{"compound": "amorphous InGaZnO4 (a-InGaZnO4)", "system": "In atom (bonded to 6 O; 3.95 Å from the defect) at interstitial H (charge -1; as H on metal; nearest metals Zn at 1.6 Å, Zn at 1.7 Å, In at 3.2 Å, In at 3.2 Å and Ga at 3.3 Å)", "method": "HSE06 on r2SCAN geometries", "remark": "such values missed their lab check, which had only other elements; a learned potential made the glass; usually not the lowest form at this charge; the sign means little, as η is near 1", "C_Q (e²qQ/h) of ¹¹⁵In [MHz]": 89}